DFT results

Q: What does DFT-r2SCAN give for the (001) surface of NaCuO (I4/mmm)?
A: The γ_surf is 0.45 J/m2.

Task: estimate the DFT-r2SCAN result for the (01-12) surface of BaMg2O3 (P-3m1).
Answer: γ_surf 0.17 J/m2

Task: estimate the DFT-PBEsol result for the (110) surface of KSn3Te4 (Cmmm).
Answer: γ_surf 0.25 J/m2

Q: What does DFT-r2SCAN give for the (010) surface of BeB2C2 (Pmmn)?
A: The γ_surf is 1.02 J/m2.

Task: estimate the DFT-r2SCAN result for the (110) surface of K2AsH (Cmcm).
Answer: γ_surf 0.22 J/m2

Task: estimate the DFT-r2SCAN result for the (010) surface of Sc2W3Al2Si2 (Pnma).
Answer: γ_surf 2.15 J/m2

Q: What does DFT-r2SCAN give for the (100) surface of Zr3TaN2 (Cmcm)?
A: The γ_surf is 2.29 J/m2.

Q: What does DFT-r2SCAN give for the (100) surface of ScRh3B (Pm-3m)?
A: The γ_surf is 2.23 J/m2.

Q: What does DFT-r2SCAN give for the (111) surface of Sc12Cu5In (Immm)?
A: The γ_surf is 1.42 J/m2.

Task: estimate the r²SCAN+rVV10 result for the (01-13) surface of CdI2-type MnI2.
Answer: γ_surf 0.20 J/m2

Q: What does DFT-r2SCAN give for the (010) surface of ordered In0.2Al0.8Sb (Imm2)?
A: The γ_surf is 0.57 J/m2.

Task: estimate the DFT-r2SCAN result for the (107) surface of Tc2Al (I4/mmm).
Answer: γ_surf 2.98 J/m2

Q: What does r²SCAN+rVV10 give for the (001) surface of Ag2HgSe2 (C2/m)?
A: The γ_surf is 0.35 J/m2.

Q: What does DFT-r2SCAN give for the (10-11) surface of La3RhO6 (R-3) (another cut) (remark: may be polar)?
A: The γ_surf is 1.21 J/m2.

Task: estimate the DFT-PBEsol result for the (105) surface of TaV3C (Pnma).
Answer: γ_surf 3.11 J/m2

Task: estimate the DFT-r2SCAN result for the (210) surface of L12 YAl3.
Answer: γ_surf 1.17 J/m2

Task: estimate the DFT-r2SCAN result for the (10-11) surface of ThFe4Co (P-6m2).
Answer: γ_surf 2.06 J/m2

Q: What does r²SCAN+rVV10 give for the (131) surface of CaBi2 (Cmcm)?
A: The γ_surf is 0.60 J/m2.

Q: What does DFT-r2SCAN give for the (10-12) surface of SrIr2O6 (P-31m) (remark: may be polar)?
A: The γ_surf is 0.95 J/m2.

Task: estimate the DFT-r2SCAN result for the (010) surface of Ti2Ge (Pnma).
Answer: γ_surf 2.00 J/m2

Q: What does DFT-PBEsol give for the (100) surface of Heusler CeAu2In?
A: The γ_surf is 1.35 J/m2.

Q: What does DFT-r2SCAN give for the (211) surface of Ni2VGa (Fm-3m) (no spin)?
A: The γ_surf is 2.19 J/m2.

Q: What does DFT-r2SCAN give for the (100) surface of Cu (Fm-3m)?
A: The γ_surf is 1.76 J/m2.
Measurements on it find a surface energy of 1.7 J/m² (single crystal, (100) face, 300 K).

Q: What does DFT-PBEsol give for the (100) surface of half-Heusler ZrRuSb?
A: The γ_surf is 1.57 J/m2.

Q: What does DFT-r2SCAN give for the (001) surface of PdBe3 (I4/mmm)?
A: The γ_surf is 2.13 J/m2.

Task: estimate the DFT-r2SCAN result for the (111) surface of Ti6AlSb (Pm-3).
Answer: γ_surf 1.80 J/m2

Task: estimate the DFT-r2SCAN result for the (110) surface of ordered Ta0.5Nb0.5O2 (I4_1).
Answer: γ_surf 1.13 J/m2

Q: What does DFT-r2SCAN give for the (101) surface of Y12Pd5In (Immm)?
A: The γ_surf is 1.12 J/m2.

Task: estimate the DFT-r2SCAN result for the (114) surface of Nb5SiB2 (I4/mcm).
Answer: γ_surf 2.83 J/m2

Task: estimate the DFT-r2SCAN result for the (001) surface of Ca3AuSn3 (Imm2).
Answer: γ_surf 0.47 J/m2

Q: What does DFT-r2SCAN give for the (10-10) surface of ordered Mg0.125Zn0.875O (P3m1)?
A: The γ_surf is 1.14 J/m2.

Task: estimate the DFT-r2SCAN result for the (100) surface of IrS4 (P2_1/c).
Answer: γ_surf 0.04 J/m2